Ru₂NiAl₃ in Pmmm, no. 47, under uniaxial strain of +2.25% in the [100] direction
functional: DFT (PBE)
volume: 13.2 Å³/atom